First-principles data

Sr(Rb) in SnHgRb₂Te₄ [I-42m] (1 out of 8) was studied in r2SCAN meta-GGA (remark: doubtful: it includes the strain energy of another functional's geometry), where its substitution energy equals -0.70 eV.

MnBSi [P2$_1$/m] was studied in PBEsol+DMFT, where its largest lasting moment of a d shell in the paramagnet equals 0.150 μB, its largest instantaneous moment of a d shell equals 1.835 μB and its mass enhancement of the quasiparticles equals 1.278.

Within r²SCAN+SOC, the point defect Ti$_{Te}$[0] (next to 3 Hf) in a sheet of Hf$_2$TiTe$_6$ (27-atom cell, chemical potentials of the pure elements) (remark: doubtful: it includes the strain energy of another functional's geometry) is found to have a defect formation energy of 4.04 eV.

Within HISS, Fe$_4$CoPt$_3$ (100) [I4/mmm] (3.8 Å thick) (remark: doubtful: the cells may be in different spin or electronic states, so their differences needn't come from the stated change) is found to have a density of states within about 0.2 eV of the Fermi level of 0.254 states/eV per atom, a spin polarisation near the Fermi level of -13.25 % and a largest spin moment on one atom of 3.631 μB.

Within DFT (PBEsol), ZrNb$_4$Mn$_5$ (110) [P4/mmm] (6.5 Å thick) is found to have a work function of 4.44 eV.

Within r²SCAN+SOC, the point defect F$_{i}$[0] in Rb$_2$LiCdF$_6$ [Fm-3m] (periodic cell with 40 atoms) (remark: doubtful: the average over energy may be far from the value at the Fermi level itself, and can even change the other way) is found to have a density of states within about 0.4 eV of the Fermi level of 0.440 states/eV per atom.

La$_4$RuZn$_2$ [C2/m] was studied in r²SCAN+rVV10, where its volume equals 25.4 Å³/atom.

The point defect Al$_{Cd}$ in cinnabar-type cadmium telluride [P3$_1$21] (sublattice concentration 1/12) was studied in DFT (PBEsol) (remark: doubtful), where its substitution energy equals 0.72 eV.

CaPb (101) [P4/mmm] (11.2 Å thick) was studied in r²SCAN+rVV10, where its work function equals 3.49 eV.

CoS$_2$Cl$_2$ [C2/m] was studied in r2SCAN meta-GGA, where its energy of formation equals -0.57 eV/atom.

The point defect Ni$_{Ir}$ in a sheet of IrSF (sublattice concentration 1/12) was studied in HSE06 hybrid DFT (remark: doubtful: differences from other cells or methods may come from unequal k-meshes, smearings or other settings), where its theoretical gap between filled and empty levels equals 0.377 eV.

Within r²SCAN+SOC, CuPSe (001) [Pnma] (10.7 Å thick) is found to have a density of states within about 0.2 eV of the Fermi level of 0.476 states/eV per atom.

AuBiTe [P2$_1$3] was studied in HSE12s, where its density of states within about 0.4 eV of the Fermi level equals 0.397 states/eV per atom.

Within r2SCAN meta-GGA, LuScMn$_3$FeC$_4$ [C2] is found to have a mean distance from Mn to its 4 nearest neighbours of 1.923 Å and a mean distance from Fe to its 4 nearest neighbours of 1.932 Å.

Within HSE06+D3, a 2D sheet of ordered W$_{0.5}$Mo$_{0.5}$S$_{0.5}$Se$_{1.5}$ [P2$_1$/m] (2-layer slab) is found to have an ionization energy of 5.35 eV.

NbFeIrAl (110) [F-43m] (8.6 Å thick) was studied in HSE06 hybrid DFT (remark: doubtful), where its work function equals 4.72 eV.